acac(ads) + H2O(ads) → Hacac(ads) + OH(ads) on Mo(110), Hacac: acetylacetone (enol), acac: acetylacetonate by r2SCAN+rVV10//rev-vdW-DF2 (remark: not checked against measurements) => reaction energy (each species adsorbed separately) -0.29 eV
AlBrI(ads) → AlI(ads) + Br(ads) on Al-terminated Al3Ta(110) by rev-vdW-DF2 (remark: this method puts whole depositions too far uphill; the surface itself rearranges) => reaction energy (each species adsorbed separately) 0.42 eV
AlH(N(CH3)3)* → AlH* + N(CH3)3* on the Cu(111) surface by r2SCAN+rVV10//rev-vdW-DF2 (remark: this method puts whole depositions too far uphill) => reaction energy (each species adsorbed separately) 0.20 eV
hydroxylated alpha-Al2O3 (0001) surface with 15.3 bridging OH groups per square nanometre, reaction O-H* + (O)2AlCl* → (O)3Al* + HCl (later ligand exchange; following O-H* + AlCl3 → O-AlCl2* + HCl and then O-H* + O-AlCl2* → (O)2AlCl* + HCl; the grafted Al is bonded to two O and one OH of the surface), 1.37 nm² surface cell by RPBE//r2SCAN+rVV10 (remark: not checked against measurements) => reaction energy (to the separated products) 1.66 eV
NHN(a) → N2(a) + H(a) on HfN(100)-Hf/N by RPBE//rev-vdW-DF2 (remark: not checked against measurements; the program warned about an electronic state) => reaction energy (each species adsorbed separately) -0.56 eV
bare Ru(0001) surface, reaction [C6H6N]* + Ru(PhEt)(Et-chd) → [C6H6N]Ru(PhEt)* + Et-chd (Ru(PhEt)(Et-chd) = (1-ethyl-1,4-cyclohexadiene)(ethylbenzene)ruthenium) at a full inhibitor layer of aniline (bound by aniline → C6H6N* + ½ H2; 1.9 per nm²), less one molecule per cell,, 1.57 nm² supercell by r2SCAN+rVV10 (remark: not checked against measurements; a spectator ligand has slipped on or left its metal) => reaction energy (from the separated reactants to the adsorbed products) -1.90 eV
amorphous SiOₓ with x = 1.75 (modelled as Si40O70), reaction Si-O + H2O → Si-OH + H-O of one molecule with one Si-O bond, at one 1.64 Å bond picked for a low transition state and for a low product, with the attacked Si bonded to 3 O and 1 Si, and the leaving O to 2 Si at an angle of 139° to the bond by r2SCAN on r2SCAN+rVV10 geometries (remark: the same calculation in r2SCAN+rVV10 missed its lab check on reaction energies; the glass is a bond-switching model) => reaction energy (from the free gas and the empty glass, negative if favourable) -0.52 eV
the reaction AlH(N(CH3)3)* → AlH* + N(CH3)3* on Al/Rh-terminated RhAl(110) by r2SCAN+rVV10//rev-vdW-DF2 (remark: this method puts whole depositions too far uphill) => reaction energy (each species adsorbed separately) 0.45 eV